First-principles data

the reaction Mo((CH3)3CN)2(N(CH3)2)2(g) + 5 chd(g) → Mo(s) + 5 cyclo[CH2CH2CH2CH2CHCH](g) + 2 CH3C(CH2)CH3(g) + 4 HCN(g), chd: 1,3-cyclohexadiene; r2SCAN+rVV10//rev-vdW-DF2 (remark: this method missed its lab check, putting depositions too far uphill); ΔE<sub>elec</sub> of reaction 2.32 eV; Δ<sub>r</sub>G at 200 °C, p<sub>i</sub> = 1 bar for every gas -1.52 eV; Δ<sub>r</sub>G at 300 °C, p<sub>i</sub> = 1 bar for every gas -2.25 eV; Δ<sub>r</sub>G at 400 °C, p<sub>i</sub> = 1 bar for every gas -2.98 eV
methylated amorphous SiO<sub>2</sub> with 2.8 Si-CH<sub>3</sub>/nm² and 1.4 OH/nm² (model of SiOCH), GeH4 adsorbed, 1.45 nm² surface unit cell; transition-state theory on rev-vdW-DF2//r2SCAN+rVV10 (remark: not checked against measurements; one patch of a glass that a learned potential made; the slab may have a lower form); molecular desorption activation energy from the local Arrhenius slope at 250 °C 0.17 eV; log10[k<sub>des</sub>,mol (s⁻¹)] at 150 °C 11.7; log10[k<sub>des</sub>,mol (s⁻¹)] at 250 °C 12.2; log10[k<sub>des</sub>,mol (s⁻¹)] at 350 °C 12.4; log10[k<sub>des</sub>,mol (s⁻¹)] at 450 °C 12.6
*CH<sub>2</sub>NH<sub>2</sub> → *CHNH<sub>2</sub> + *H over Cu(111); harmonic transition-state theory on RPBE//rev-vdW-DF2; log10 of the forward rate constant in s⁻¹ at 200 °C 4.9; log10 of the forward rate constant in s⁻¹ at 300 °C 6.4; log10 of the forward rate constant in s⁻¹ at 400 °C 7.5; log10 of the reverse reaction rate per site in s⁻¹ at unit coverages and 300 °C 9.0
IrH⁺ + PF<sub>3</sub>⁻ channel in the electron-impact ion-pair dissociation of gas-phase IrH(PF<sub>3</sub>); ωB97M-V//ωB97X-D3(BJ) (remark: not checked against measurements; unsure, as CCSD(T) disagrees; includes a large, rough spin-orbit shift); 0 K thermochemical limit for the reaction 11.20 eV
bare Ge(100) p(2×2) surface with tilted dimers, surface Ge atom (bonded to 4 Ge, and to Mo of the adsorbate; 1.8 Å below the adsorbate-free surface's top heavy atom) beside the adsorbed product of the step MoO2Cl2 → MoO2Cl* + Cl*, at a coverage of 0.78/nm²; r2SCAN ΔSCF on r2SCAN+rVV10 geometries (remark: its lab check passed, but had no case like this; a 3p hole stands in for the 3d one; the product may have lower forms); BE(Ge 3d5/2) relative to E<sub>vac</sub> of the surface prior to adsorption (single-line experimental calibration) 33.78 eV; binding energy offset of the germanium 3d5/2 photoemission peak from the substrate's own peak -0.02 eV; Ge 3d5/2 initial-state shift vs. the substrate line 0.02 eV; ΔBE_final(Ge 3d5/2) vs. substrate peak -0.04 eV
dissociation of adsorbed CH<sub>2</sub>NH into adsorbed CH<sub>2</sub>N and H on the Al/Ni-terminated NiAl(110) surface; rev-vdW-DF2; N-H separation at the saddle point for the dissociating bond 1.49 Å; absolute value of the transition-state imaginary frequency, frozen slab 1056 1/cm; net charge on the adsorbate at the saddle point (Bader partitioning) -0.86 e; ΔZPE‡ (forward) -0.18 eV
reduced-density amorphous InGaZnO<sub>4</sub> (ρ = 5.24 g cm⁻³), nearest metal to an H on metal at an O vacancy holding one H (charge -1; with two electrons trapped on metals); r2SCAN ΔSCF (remark: not checked against measurements; a learned potential made the glass; some sites may ionize in a larger cell; some sites include a lasting rearrangement of the glass; most sites are probably less stable than at charge +1); 1-sigma scatter of the Ga 2p core-electron binding energy shift (ΔCEBE) across 15 sites where the atom concerned is gallium 0.28 eV
antiparallel bilayer of MoSe2 on WSe2 midway between AbA BaB and AbA CbC stacking, site order bottom to top, uppercase = anion, coherently strained layers; optB86b-vdW (remark: not checked against measurements; sensitive to the choice of valence shells); energy relative to AbA BaB stacking 25.01 meV per unit cell; interlayer gap Δz between the interfacial atomic planes 3.329 Å
gaseous TeI4, name: tellurium tetraiodide; r2SCAN-D4//ωB97X-D3(BJ) (remark: not checked against measurements; probably a little low, as the bonds to iodine come out too short); vertical EA 2.47 eV; vertical detachment energy (VDE) of the anion 3.82 eV
rhombohedral Ca<sub>2</sub>N (space group R-3m, no. 166), geometry optimized at the r²SCAN level; HSE06 + Boltzmann transport with a constant mean free path (remark: not checked against measurements; without dispersion, so weakly bound layers or chains may lie too far apart); relative resistivity change in a transverse magnetic field (orbital effect, averaged over three axes, B times mean free path of 100 T nm) 0.16 %; relative resistivity change in a transverse magnetic field (orbital effect, averaged over three axes, B times mean free path of 1000 T nm) 13 %; orbital Δρ<sub>∥</sub>/ρ<sub>0</sub> averaged over three axes at Bℓ = 100 T·nm 0.069 %; orbital Δρ<sub>∥</sub>/ρ<sub>0</sub> averaged over three axes at Bℓ = 1000 T·nm 5.3 %
amorphous indium gallium zinc oxide with an atomic ratio of In:Ga:Zn = 5:1:3, O atom (bonded to 2 In and 2 Zn; 3.29 Å from the defect) at an O vacancy holding two H (charge +2; as one H on metal and a hydroxyl; the missing O was bonded to 2 In and 1 Zn; nearest metals In at 2.0 Å, In at 2.1 Å, Zn at 2.3 Å, In at 3.2 Å and Zn at 3.3 Å); DFT (r2SCAN) (remark: not checked against measurements; a learned potential made the glass; without the cell's charged background, about 0.2 eV higher per unit of positive charge; with the core hole its sign may differ); initial-state O 1s binding energy relative to the average for oxygen in the defect-free film 0.31 eV; initial-state O 1s core-level binding energy shift relative to the same atom in the defect-free structure 0.12 eV
orthorhombic Sc<sub>5</sub>Re<sub>2</sub>C<sub>7</sub> (space group Cmmm, no. 65), r2SCAN-relaxed structure, c < a < b; r2SCAN + Boltzmann transport with a constant relaxation time (remark: this method missed its lab check on Hall coefficients for a constant mean free path; a component's sign depends on the scattering that is assumed; so anisotropic that a polycrystal's value can lie far from the mean); ordinary low-field Hall coefficient R<sub>H</sub> for B ∥ a at 295 K (negative for electrons) 8.03 ×10⁻¹⁰ m³/C; 295 K ordinary Hall coeff. (low field, B along b, − for electrons, + for holes) 1.32 ×10⁻¹⁰ m³/C; ordinary weak-field Hall coefficient at 295 K with the field along the c axis (negative for electron-like carriers) 19.8 ×10⁻¹⁰ m³/C; ordinary R<sub>H</sub> at 295 K (low-field limit, directional average, negative if electron-like) 9.72 ×10⁻¹⁰ m³/C
Al–O bond cleavage in Al(OH)F(H<sub>2</sub>O)-OAl(OH)<sub>2</sub>(H<sub>2</sub>O) (a cluster model of Al<sub>2</sub>O<sub>3</sub>) by H<sub>2</sub>O<sub>2</sub> in aqueous solution with the reagent's O–O bond left intact, microsolvated by 3 extra waters, 1 mol/L etchant, metal binds the entering ligand first; ωB97M-V/SMD//B3LYP-D4 (remark: this method missed its lab check; includes the metal's uptake of water; the metal may hold too few waters; forms with a further bridge, which can be much lower, were left out); electronic energy of the pre-reaction complex with respect to the separated reactants -81.7 kJ/mol; electronic energy ΔE of the first TS (formation of the aluminum-oxygen bond) with the isolated reactants as zero -80.7 kJ/mol; electronic energy of intermediate I1 (bond retained, non-aqua ligand newly attached to the metal) measured from the separated-reactant limit -90.5 kJ/mol; electronic energy ΔE of the second TS (transfer of 3 H) measured from the separated reactants -56.7 kJ/mol; IM2 electronic energy vs. isolated reactants (non-water ligand added to metal, target bond unbroken) -103.4 kJ/mol; electronic energy ΔE of the third TS (rupture of the Al–O bond) measured from the isolated reactants -56.8 kJ/mol
θ-Al<sub>2</sub>O<sub>3</sub>, (H<sub>i</sub>–Mg<sub>Al</sub>) defect complex, global-minimum configuration found for each charge state; hybrid DFT (HSE06) (remark: not checked against measurements); relaxation volume in charge state 0 6.8 Å^3; formation energy sensitivity to equibiaxial tensile strain in the (001) plane for the defect with charge 0, ∂E<sub>form</sub>/∂ε -166 meV/%; strain derivative of the defect formation energy under uniaxial tension along [100], charge state 0 -63 meV/%
H<sub>2</sub>S adsorbate on a GaN(10-10) slab whose top Ga each carry one F and whose top N each carry one H, undissociated, 1.01 molecules/nm²; rev-vdW-DF2//r2SCAN+rVV10 (remark: not checked against measurements); adsorption energy E<sub>ads</sub> (negative = exothermic) -0.45 eV
gaseous butylamine (BuNH2), C atom (bonded to 2 H, N and C), free gas-phase molecule; RPBE ΔSCF on r2SCAN+rVV10 geometries; C 1s binding energy (referenced to the vacuum level, calibrated to one measured line) 291.20 eV; C 1s CLS relative to C coordinated to 4 H in an isolated CH<sub>4</sub> molecule 0.36 eV
an extra Zn atom in amorphous Si3N4, Fermi level at mid-gap; DFT (r2SCAN) (remark: not checked against measurements; a learned potential made the glass; no lower charge was tried; the guest binds to a flaw of the glass in some cells); charge state with the lowest formation energy 0.00 e
the gas-phase reaction SnH(NMe2)3 → SnH(NMe2)2 + NMe2; a collision-limit estimate on r2SCAN-D4//PBE0-D3(BJ) (remark: not checked against measurements); log10(k∞,max/s⁻¹) at 200 °C -1.7; log10(k∞,max/s⁻¹) at 300 °C 2.2; log10(k∞,max/s⁻¹) at 400 °C 4.9
CH<sub>3</sub>Cl(ads) on Ir(111); optB88-vdW//rev-vdW-DF2 (remark: the same calculation in rev-vdW-DF2 missed its lab check); E<sub>ads</sub> (negative if bound) -0.59 eV; formation energy relative to CH<sub>4</sub>(g), HCl(g) and H<sub>2</sub>(g) 0.24 eV
amorphous In-Ga-O with In:Ga = 2:1, Ga atom (bonded to 4 O; 2.80 Å from the defect) at interstitial H (charge -1; as a hydroxyl; nearest metals Ga at 2.4 Å, In at 2.6 Å, In at 2.6 Å, Ga at 2.8 Å and In at 2.9 Å); HSE06 on r2SCAN geometries (remark: such values missed their lab check; a learned potential made the glass; metals trap two of the electrons, and in HSE06 such forms are almost never as stable as charge +1); C_Q (e²qQ/h) of ⁷¹Ga 17.0 MHz
rutile-structured TiO<sub>2</sub> with Ti-site co-substitution of 1 In and 1 V per 8-f.u. supercell, lowest in energy of the arrangements tried, relaxed to σ<sub>ij</sub> = 0, P1 space group, indexed on the ideal rutile cell with a ≤ b; r2SCAN+rVV10 (remark: not checked against measurements; undoped rutile TiO2 comes out much too soft; includes local shifts around the defects); average Ti polar off-centering along a 0.009 Å; average polar displacement of Ti along b 0.039 Å; mean polar off-centring of titanium along the c axis 0.017 Å
the reaction Sc(acac)* → Sc* + acac* on Al/Sc-terminated Al3Sc(111), acac: acetylacetonate; harmonic transition-state theory on RPBE//rev-vdW-DF2 (remark: an earlier saddle may be higher); log10 of the forward rate constant in s⁻¹ at 200 °C -13.9; log10 of the forward rate constant in s⁻¹ at 300 °C -9.2; log10 of the forward rate constant in s⁻¹ at 400 °C -6.0; log10 of the reverse reaction rate per site in s⁻¹ at unit coverages and 300 °C 7.5
ionizing electron–CF<sub>3</sub>CH<sub>2</sub>CHF<sub>2</sub> collision yielding a rearranged CHF<sub>2</sub>CH<sub>2</sub> cation, neutral CF<sub>3</sub> and 2 free electrons in the gas phase, parent molecule: 1,1,1,3,3-pentafluoropropane; r2SCAN-D4//ωB97X-D3(BJ); 0 K thermochemical limit for the reaction 11.46 eV
gaseous zinc dichloride (ZnCl2), Cl atom (bonded to Zn; one of 2 alike), free gas-phase molecule; RPBE ΔSCF on r2SCAN+rVV10 geometries (remark: its lab check passed, but lacked some of these elements); Cl 2p3/2 binding energy (referenced to the vacuum level, calibrated to one measured line) 206.02 eV; Cl 2p3/2 core-electron binding energy shift (ΔCEBE) relative to Cl bound to H in an isolated HCl molecule -1.37 eV